Computed values

r²SCAN run on NaLi2BiBr6 (R-3), +2.25% biaxial strain in the (0001) plane finished: cell volume per atom = 30.0 Å³/atom
r²SCAN run on tetragonal GaAl2BN4 (I-4, tetragonal), -1% biaxial strain parallel to (001) finished: E_strain = 2.321 meV atom⁻¹, ⟨σ∥⟩ (tension positive) = -3.786 GPa
GGA-PBEsol run on tetragonal MgNa2SnTe4 (I-4, tetragonal) finished: cell volume per atom = 36.0 Å³/atom
HSE run on monoclinic InGa2PAs2 (Cm, monoclinic) (remark: doubtful: it includes the strain energy of another functional's geometry) finished: ΔHf = -0.42 eV/atom
WC run on monoclinic HgBi2F8 (C2/m, monoclinic) (remark: doubtful: it relaxed to a cell whose proportions differ from the given one's by over 8%) finished: ΔHf = -2.31 eV/atom
r²SCAN run on tetragonal AgCuIn2Se4 (I-4, tetragonal), under an applied pressure of 4 GPa finished: lowest zone-center optical phonon frequency (negative if imaginary) = 26.99 cm^-1
Stillinger-Weber (force field) run on orthorhombic ordered Cd0.5Hg0.5S0.5Te0.5 (Pmm2, orthorhombic) (remark: without LO-TO splitting) finished: maximum zone-center phonon frequency (no LO-TO splitting) = 367 cm^-1
Stillinger-Weber (force field) run on Cd7ZnTe8 (P3m1) finished: cell volume per atom = 33.2 Å³/atom